DFT (r2SCAN) predicts that the 193Ir Mössbauer spectrum of Ba5Ir2O10 (C2221) has an Ir Mössbauer isomer shift with respect to iridium metal of 0.09 mm/s.
r2SCAN+rVV10 predicts that CePuBr<sub>6</sub> (C2/m) has a conduction-band effective mass at 3° from [101] of 12 m_0 and a conduction-band effective mass at 3° from [10−1] of 40 m_0.
DFT (r2SCAN) predicts that LaCuSnS<sub>3</sub> (Pnma) has a volume per atom of 22 Å³/atom.
DFT (r2SCAN) predicts that SrAgGa (Pnma) has a density of states at the Fermi level of 0.49 per eV per atom.
DFT (r2SCAN) gives C<sub>11</sub>H<sub>12</sub>O<sub>4</sub> (Cc) an electronic band gap at the r2SCAN level without SOC of 3.75 eV.
hybrid DFT (HSE06) predicts that Ca<sub>2</sub>Fe<sub>7</sub>O<sub>11</sub> (C2/m) has a magnitude of the largest Fe magnetic moment within atomic spheres of 3.93 μ_B and a magnitude of the largest O magnetic moment within atomic spheres of 0.20 μ_B.
DFT (r2SCAN) predicts that Mg<sub>2</sub>In<sub>8</sub>Ga (P4/mmm) has a density of states at the Fermi level of 0.38 per eV per atom.
r2SCAN+rVV10 gives C5H8LiNO4 (P212121) an electron effective mass for density of states calculations of 9.5 m_0, a conduction band effective density of states N<sub>c</sub> at room temperature of 7.4e+20 per cm³, an E<sub>CB2</sub> − E<sub>CB1</sub> of 0.00 eV, an effective mass (holes) of 4.9 m_0, an effective hole mass for density of states calculations of 5.1 m_0 and an effective valence band density of states (300 K) of 2.9e+20 per cm³.